Q: What does DFT-HSE06 give for a Si vacancy near the interface of SiO2 on Si0.75Ge0.25(001) strained to Si (2.0 Å into the Si0.75Ge0.25 from interface 2, at a site bonded to 4 Si) (remark: one site in one model; one charge is only metastable; the defect moves or rebonds away from this site; includes a wider rearrangement of the stack; not converged with the cell's size; this method missed its lab check)?
A: The +2/0 trap level above the Si₀.₇₅Ge₀.₂₅ valence band edge is -0.70 eV, the thermodynamic transition level (+2/0), energy below the conduction band edge of Si₀.₇₅Ge₀.₂₅ is 1.61 eV, the +2/0 trap level above the valence band edge of amorphous SiO₂ is 3.69 eV, the (+2/0) charge transition level below the CBM of amorphous SiO₂ is 3.78 eV, the 0/-1 trap level above the Si₀.₇₅Ge₀.₂₅ valence band edge is 1.29 eV and the thermodynamic transition level (0/-1), energy below the conduction band edge of Si₀.₇₅Ge₀.₂₅ is -0.37 eV.

Q: What does DFT-r2SCAN give for a Si vacancy near the interface of pseudomorphic Si0.75Ge0.25 on Si(001) (4.8 Å into the Si from interface 1, at a site bonded to 4 Si) (remark: one site in one model; the same calculation in HSE06 missed its lab check)?
A: The 0/-1 trap level above the Si₀.₇₅Ge₀.₂₅ valence band edge is 0.28 eV and the -1/-2 trap level above the Si₀.₇₅Ge₀.₂₅ valence band edge is 0.41 eV.

Task: estimate the HISS result for an interstitial H atom close to the interface of HfO₂/SiO₂ with Si₀.₇₅Ge₀.₂₅(001) pseudomorphically strained to Si (depth 0.5 Å in Si₀.₇₅Ge₀.₂₅ from interface 4 between its lower (001) face and SiO₂, coordinated by 1 Si at q = +1, by 1 Si at q = -1) (remark: one site in one model; the same calculation in HSE06 missed its lab check).
Answer: +1/-1 trap level above the Si₀.₇₅Ge₀.₂₅ valence band edge 0.65 eV